First-principles data

Within r2SCAN+rVV10, a free-standing (101) film of 8 cation layers cut from polar orthorhombic (Pca21) Hf0.5Zr0.5O2 (polar axis c, Hf and Zr in alternate planes, with 1 HCl taken up on each face per 37 Å² cell) (remark: not checked against measurements; it may have no barrier to the lower form; only metastable) is found to have a cation-plane spacing d(1–2), numbered inwards from the face at the positive end of the polarisation of 1.511 Å, a cation-plane spacing d(2–3), numbered inwards from the face at the positive end of the polarisation of 1.937 Å, a cation-plane spacing d(3–4), numbered inwards from the face at the positive end of the polarisation of 1.787 Å, a cation-plane spacing d(4–5), numbered inwards from the face at the positive end of the polarisation of 1.864 Å, a cation-plane spacing d(5–6), numbered inwards from the face at the positive end of the polarisation of 1.820 Å and a cation-plane spacing d(6–7), numbered inwards from the face at the positive end of the polarisation of 1.895 Å.